With DFT-PBEsol, we obtain for FeS (space group P-6m2, No. 187) (pressurized to 12 GPa) (remark: not the ground state) a M_orb for the most magnetic atomic species of 0.040 μ_B.

With DFT-PBEsol, we obtain for L12 CoPt3 (under uniaxial strain of -1% in the [001] direction) a M_orb for the most magnetic atomic species of 0.058 μ_B, an E(ε) − E(0) of 0.986 meV per atom and a σ_uniaxial (tensile > 0) of -2.233 GPa.

With DFT-r2SCAN, we obtain for VMnCoPt (space group Pmmm, No. 47) (remark: doubtful) a M_orb for the most magnetic atomic species of 0.019 μ_B, a Poisson's ratio from the Hill-averaged bulk and shear moduli of 0.257, a longitudinal sound speed in the polycrystalline material of 5.069 km s⁻¹, a speed of sound (shear waves, polycrystal) of 2.898 km s⁻¹ and a θD from the mean sound velocity of 404.0 K.

Calculations on RhCo2Ni (space group Pmm2) with DFT-PBEsol yield a M_orb for the most magnetic atomic species of 0.072 μ_B, a Poisson's ratio from the Hill-averaged bulk and shear moduli of 0.298, a longitudinal sound speed in the polycrystalline material of 6.160 km s⁻¹, a speed of sound (shear waves, polycrystal) of 3.302 km s⁻¹ and a θD from the mean sound velocity of 488.4 K.

Calculations on Os4IrCoSi2 (space group P-4m2, No. 115) (in the Mo4IrCoSi2 lattice) with DFT-r2SCAN (remark: doubtful) yield a M_orb for the most magnetic atomic species of 0.045 μ_B.

With DFT-PBEsol, we obtain for L12 Fe3Ge (under uniaxial strain of -2% in the [001] direction) a M_orb for the most magnetic atomic species of 0.051 μ_B, an E(ε) − E(0) of 1.162 meV per atom and a σ_uniaxial (tensile > 0) of -1.550 GPa.

Calculations on Co2GaGe (space group Fm-3m, No. 225) with WC yield a M_orb for the most magnetic atomic species of 0.028 μ_B.

With DFT-PBEsol, we obtain for VMnIrRh (space group Pmmm, No. 47) ((001)-plane biaxial strain: +4.5%, cell clamped out of plane) (remark: doubtful) a M_orb for the most magnetic atomic species of 0.040 μ_B, an E(ε) − E(0) of 86.74 meV per atom and an average in-plane stress (tensile positive) of 21.17 GPa.

Calculations on VRhCoNi (space group Pmmm, No. 47) (in the VRhCoPt lattice) with DFT-PBEsol (remark: doubtful) yield a M_orb for the most magnetic atomic species of 0.065 μ_B.

With DFT-r2SCAN, we obtain for Fe2CrCSn (space group P4/mmm, No. 123) ((001)-plane biaxial strain: +2%, cell clamped out of plane) (remark: doubtful) a M_orb for the most magnetic atomic species of 0.052 μ_B, an E(ε) − E(0) of 10.61 meV per atom and an average in-plane stress (tensile positive) of 6.225 GPa.

Calculations on Co2Ag3Al3 (space group P4/mmm, No. 123) (pressurized to 10 GPa) with r2SCAN+rVV10 (remark: doubtful) yield a M_orb for the most magnetic atomic species of 0.033 μ_B.

Calculations on ZrCrIr6 (space group P4/mmm, No. 123) with DFT (LDA) yield a M_orb for the most magnetic atomic species of 0.007 μ_B, a Poisson's ratio from the Hill-averaged bulk and shear moduli of 0.252, a longitudinal sound speed in the polycrystalline material of 5.639 km s⁻¹, a speed of sound (shear waves, polycrystal) of 3.245 km s⁻¹ and a θD from the mean sound velocity of 444.0 K.

With DFT-r2SCAN, we obtain for Fe2Mn (space group P-3m1, No. 164) (remark: doubtful) a M_orb for the most magnetic atomic species of 0.048 μ_B.

Calculations on CoAg (space group R-3m) (+1.6% biaxial strain in the (0001) plane) with DFT (LDA) yield a M_orb for the most magnetic atomic species of 0.095 μ_B, an E(ε) − E(0) of 7.102 meV per atom and an average in-plane stress (tensile positive) of 5.183 GPa.

With DFT-r2SCAN, we obtain for FePt2Co (space group Pmmm) a M_orb for the most magnetic atomic species of 0.068 μ_B, a Poisson's ratio from the Hill-averaged bulk and shear moduli of 0.354, a longitudinal sound speed in the polycrystalline material of 4.553 km s⁻¹, a speed of sound (shear waves, polycrystal) of 2.165 km s⁻¹ and a θD from the mean sound velocity of 303.3 K.

Calculations on MnAgCuAl (space group F-43m, No. 216) ((001)-plane biaxial strain: +2%, cell clamped out of plane) with DFT (LDA) yield a M_orb for the most magnetic atomic species of 0.010 μ_B.